Compound; Symmetry; Case; Functional; Remark; Result
cubic SrTiO3; Pm-3m; Cd on Ti's site; HSE; the host's gap is unsure; "transition level above valence band (+1/0) 0.34 eV; transition level below conduction band (+1/0) 2.99 eV; transition level above valence band (0/-2) 0.81 eV; transition level below conduction band (0/-2) 2.52 eV"
interstitial carbon near the interfaces of SiO2 with the two polar faces of 4H-SiC (model 3); -; 4.9 Å into the amorphous SiO2 from interface 1, the Si face, (0001), of 4H-SiC against SiO2, bonded to 1 O + 1 Si at charge +2, bonded to 1 O + 2 Si at charge -1, Fermi level at the VBM of 4H-SiC, against graphite; HISS; "one site in one model; includes a wider rearrangement of the stack; the defect moves or rebonds away from this site; not converged with the cell's size; its depth differs with its charge; not checked against measurements"; formation energy (charge +2) 3.85 eV
ordered Ga0.25Al0.75P; P-43m; niobium substitutional on gallium (Nb_Ga), alloy with an ordered atomic arrangement; DD-RSH-CAM; -; highest stable charge 2 e
adsorbate-free Ir (111) facet; -; "Ru atom (in C7H9Ru; bonded to 5 C, and to 4 Ir of the surface) of the adsorbed product of the step Ru(EtCp)2 → Ru(EtCp)* + EtCp*, adsorbed at an areal density of 0.98/nm²"; PBEsol ΔSCF on r2SCAN+rVV10 geometries; "its lab check passed, but had no case like this; its calibration, in a metal, may not carry over; the product may have lower forms; less sure for a transition metal in a compound"; core-level Ru 3d5/2 binding energy (from the Fermi level, calibrated to one measured line) 279.65 eV
reaction Zr(cyclo[CCHCHCHCH])* → Zr* + cyclo[CCHCHCHCH]* on Al-terminated D023-ZrAl3(110); -; -; optB88-vdW//rev-vdW-DF2; the same calculation in rev-vdW-DF2 missed its lab check; activation barrier from the adsorbed reactant 2.25 eV
Al7BN8; Cm; W on B's site, an ordered alloy; r²SCAN; the spin is unsure; "unpaired electrons (charge +3) 0.0; unpaired electrons (charge +2) 1; unpaired electrons (charge +1) 2; unpaired electrons (charge -1) 4; local moment on the W atom (charge +2, in its PAW sphere) 0.78 μB; local moment on the W atom (charge +1, in its PAW sphere) 1.57 μB"
rutile GeO2 (P42/mnm) with Sb on 4.17% of the Ge sites (1.5×10²¹ cm⁻³); -; periodic array of neutral dopants, at the undoped r2SCAN lattice, no spin-orbit coupling; TASK on r2SCAN geometries; the same calculation in HSE06 missed its lab check; "optical effective mass of the electrons 0.486 m_e; unscreened plasma energy 2.06 eV"
a parallel bilayer of MoSi2N4 sliding from AbBcBbA BcCaCcB to AbBcBbA CaAbAaC stacking; -; under a vertical pressure of 8 GPa, sites lettered from the bottom, anions in capitals; rev-vdW-DF2; the same calculation in r2SCAN+rVV10 missed its lab check; width of a shear domain wall (Frenkel-Kontorova model) 4.02 nm
single Na adatom on TiN(111) with 1 ML of O occupying the sites of the next N layer; -; -; transition-state theory on r2SCAN+rVV10; "this method missed its lab check on barriers; an idealized termination"; "rate per path of hopping in the easiest direction (25 °C) 1e+10 s⁻¹; rate per path of hopping in the easiest direction (100 °C) 3.4e+10 s⁻¹; rate per path of hopping in the easiest direction (250 °C) 1.3e+11 s⁻¹"
aluminum nitride; -; scandium-zirconium pair (Sc_Al–Zr_Al), charge -1, spin 1, about Cs symmetry, nucleus: Al with 4 N at 1.83 to 1.90 Å, 3.24 Å from the atom with the most spin, mean of 2 alike; r2SCAN on HSE06 geometries; -; net spin on the atom (in its Voronoi cell) 0.011 electrons
surface reaction CH3OH_ads → CH3O_ads + H_ads on Ru(10-15) with 5.9 × 10¹⁴ cm⁻² of preadsorbed C2H5; -; in-plane cell area 1.35 nm²; optB88-vdW//rev-vdW-DF2; "the same calculation in rev-vdW-DF2 missed its lab check on clean surfaces' barriers; the layer has a lower arrangement that the search missed; the search may have missed a lower arrangement of the layer"; "activation barrier from the adsorbed reactant 0.60 eV; energy of the transition state less that on the clean surface, both relative to the gas 0.67 eV"
hexagonal wurtzite Zn0.67Mg0.33O(0001) slab between the N-terminated (111) surfaces of two ZrN electrodes shorted together; -; t_FE = 8 cation layers, ordered alloy (minority-cation zigzag chains), B1-ZrN strained to match the FE, single domain, abrupt electrode/FE interfaces; r2SCAN+rVV10; "not checked against measurements; an electrode reconstructed; a band edge is near the Fermi level in r2SCAN+rVV10, so carriers may spill into the film"; "out-of-plane zero-field polarization of the structure in the film's middle (counted from the layered hexagonal structure) 80.9 μC/cm²; electric displacement field in the film's middle 79.6 μC/cm²"
adsorbate-free W (110) facet; -; "surface W atom (bonded to 10 W, and to O of the adsorbate; 0.1 Å above the adsorbate-free surface's top heavy atom; one of 2 alike) beside intact adsorbed W(CO)6, adsorbed at an areal density of 0.88/nm²"; r2SCAN on r2SCAN+rVV10 geometries; "partly dissociated, with a bond stretched by over 18%; at best metastable, as a reacted form is lower"; "Bader charge of W (ground state) 0.19 e; Bader charge of W (with the core hole, counting its charge) -0.35 e"
(101)-oriented α-cristobalite SiO2 with a single-silanol surface concentration of 4.9 × 10¹⁴ cm⁻²; -; "Mo atom (in Cl3HMoO2; bonded to 2 O and 3 Cl, and to O of the surface) of the adsorbed product of the step O-MoCl4* + H2O2 → O-MoCl3(OOH)* + HCl (earlier: MoCl5 binds at O-H and loses Cl as HCl), adsorbed at an areal density of 0.61/nm²"; r2SCAN+rVV10; the product may have lower forms; "shortest bond length Mo-O 1.90 Å; longest bond length Mo-O 2.18 Å; shortest bond length Mo-Cl 2.26 Å; longest bond length Mo-Cl 2.44 Å; bond length Mo-O (to the surface) 1.83 Å; height above the adsorbate-free surface's top heavy atom 1.4 Å"
amorphous In-Ga-Zn oxide (In:Ga:Zn = 3:2:1); -; O atom (neighbours In at 2.09 Å (which has 5 O), In at 2.09 Å (5 O), Zn at 2.17 Å (5 O), In at 2.39 Å (7 O)), defect-free, quenched sample 6, 1 eV broadening, energy scale calibrated to ZnO's measured peak; r2SCAN with a full core hole; "not checked against measurements; a learned potential made the glass"; "peak cross-section of the O K-edge absorption (1st of 5 peaks) 1.09 Mb; peak cross-section of the O K-edge absorption (2nd of 5 peaks) 0.79 Mb; peak cross-section of the O K-edge absorption (3rd of 5 peaks) 0.51 Mb; peak cross-section of the O K-edge absorption (4th of 5 peaks) 0.52 Mb; peak cross-section of the O K-edge absorption (5th of 5 peaks) 0.47 Mb"
Ga2O3 in the amorphous phase; -; "Ga atom (with a share of the trapped electrons; neighbours O at 1.89, 1.90 and 1.93 Å; nearest metal Ga at 2.52 Å; 4.05 Å from the defect) at an O vacancy holding one H (charge -1; as H on metal; the missing O was bonded to 3 Ga; nearest metals Ga at 2.0 Å, Ga at 2.0 Å, Ga at 2.6 Å, Ga at 2.7 Å and Ga at 3.0 Å)"; r²SCAN; "not checked against measurements; a learned potential made the glass; metals trap two of the electrons; without the cell's charged background, about 0.2 eV higher per unit of positive charge; with the core hole its sign may differ"; "initial-state Ga 1s binding-energy shift (relative to its element's mean in the defect-free film) -0.21 eV; initial-state Ga 1s binding-energy shift (relative to the same atom without the defect) -0.19 eV"
gaseous MoO(NH2NH)Cl2; -; -; ωB97M-V//ωB97X-D3(BJ); -; ground-state spin multiplicity 2
hydroxylated wurtzite ZnO(0001) with 5.6×10¹⁴ cm⁻² bridging OH groups; -; "reaction O-SnCl3* + H2O → O-SnCl2(OH)* + HCl (co-reactant's ligand exchange; following O-H* + SnCl4 → O-SnCl3* + HCl; the grafted Sn is bonded to one O and one OH of the surface), A = 1.08 nm² per surface cell"; r2SCAN+rVV10; the polar slab has an unscreened field; "zero-point correction to the adsorption energy before reaction 0.12 eV; zero-point correction to the reaction energy (from the separated reactants to the separated products) -0.06 eV"
hydroxylated anatase TiO2(001), with 4.7 terminal OH per nm²; -; "Ti atom (in C8H25N4Ti; bonded to 4 N, and to O of the surface) of reacted Ti(NMe2)4 (turned into C8H25N4Ti (with H from the slab, on O)), coverage 0.78 per nm²"; PBEsol ΔSCF on r2SCAN+rVV10 geometries; "not checked against measurements; the real surface's full reconstruction is left out; other products may be lower; less sure for a transition metal in a compound"; core-level Ti 2p3/2 binding-energy shift (relative to Ti bonded to 4 N in gaseous Ti(NMe2)4) 1.15 eV
4H-silicon carbide; -; sulfur substitutional on silicon (S_Si), 4H polytype, charge state -1, point group Cs; RPBE at r2SCAN's lattice; -; mean distance from S to 3 C neighbours (for the defect's S, 96-site cell, one k-point) 1.898 Å
monoclinic hafnium oxide; -; barium-tin pair (Ba_Hf–Sn_Hf), charge -1, spin 1/2, about C1 symmetry, nucleus: Sn with 6 O at 1.99 to 2.15 Å, part of the defect, 2.91 Å from the atom with the most spin; HSE; the isotropic part lacks core polarization; "isotropic ¹¹⁹Sn hyperfine coupling a 109 MHz; axial ¹¹⁹Sn hyperfine coupling b (A∥ = a + 2b) 4.51 MHz"
HfO2/SiO2 on Si0.75Ge0.25(001) strained to Si; -; "Si atom (bonded to 2 Si at 2.33 to 2.34 Å, 1 Al at 2.37 Å and 1 Ge at 2.44 Å; bonded to the added Al; 1.7 Å into the Si0.75Ge0.25 from the Si0.75Ge0.25/SiO2 interface at the channel's upper face) at a Si dangling bond (backed by one Ge, one O and one Si) with Al in place of the Si (charge 0; 0.7 Å into the Si0.75Ge0.25 from the Si0.75Ge0.25/SiO2 interface at the channel's upper face) in a stack"; r2SCAN ΔSCF on HSE06 geometries; "atoms' shifts narrowly missed their lab check; one small model of the interface; the alloy is an ordered stand-in; the frozen core made Si's shifts 12% too large in test molecules"; core-level Si 2p binding-energy shift (relative to the same atom without the defect) -0.28 eV
the reaction Hf(HBr)(NH2)Br2* → Hf(NH2)Br2* + HBr* on Hf/N-terminated HfN(100); -; -; r2SCAN+rVV10//rev-vdW-DF2; "the same calculation in rev-vdW-DF2 missed its lab check; a structure isn't fully relaxed; a bond is so stretched that an adsorbate may be little more than its pieces; freeing the products takes more than this barrier; the barrier may be far too high, as the path may not begin at the reactant's lowest pose; only an estimate, as no saddle converged; a reactant or product has no intact minimum"; activation barrier from the adsorbed reactant 0.64 eV
amorphous ZrSiO4; -; one Ar atom; PBE0-D3(BJ) on r2SCAN+rVV10 geometries; "not checked against measurements; a learned potential made the glass"; solution energy at the lowest site (from the free gas, negative if bound, median over 5 cells) 0.32 eV